Computed values

- Hf1 Re1 Ta1(001) (space group No. 129), slab: large: RPBE Ead of O using RPBE -2.271 eV
- Co1 Ni1 Ti2(110) (space group No. 123), slab: large: RPBE Ead of O using RPBE -2.38 eV
- H1 Pt10 Sr2(110) (space group No. 35), slab: large: RPBE Ead of O using RPBE -0.11 eV
- Al8 Fe4 Sc1(100) (space group No. 139): RPBE Ead of O using RPBE -1.748 eV
- TaAu5 (space group P4/mmm), (001) surface: RPBE Ead of O using RPBE 2.666 eV, RPBE adsorption energy of OOH 4.39 eV, energy of adsorption of O minus that of OOH using the Hammer–Hansen–Nørskov revised PBE (RPBE) functional -1.72 eV
- Pt2SeS (space group P-4m2): RPBE Ead of O using RPBE 1.70 eV
- Ca1 Cu4 Pt1(10-10) (space group No. 187): RPBE Ead of O using RPBE -0.862 eV, RPBE adsorption energy of OOH 3.81 eV, energy of adsorption of O minus that of OOH using the Hammer–Hansen–Nørskov revised PBE (RPBE) functional -4.68 eV
- alpha-MoSi2 (space group I4/mmm), (110) surface: RPBE Ead of O using RPBE -0.58 eV, Ead of C using RPBE 1.94 eV, RPBE adsorption energy difference E_ads(C) − E_ads(O) 2.53 eV